Computed values

Ga3Al2As2Sb3 (Cm) | PET-OMat-S (machine-learned potential) | E_f: -0.23 eV per atom
W2S3Se (Pmm2) | LDA (remark: doubtful: it includes the strain energy of another functional's geometry) | E_f: -0.91 eV per atom
Mo2S3Se (P3m1) | MACE-MPA-0 (machine-learned potential) (remark: doubtful: it includes the strain energy of another functional's geometry) | E_f: -0.78 eV per atom
aluminum vanadate (I41/a) | GGA-PBEsol | E_f: -2.51 eV per atom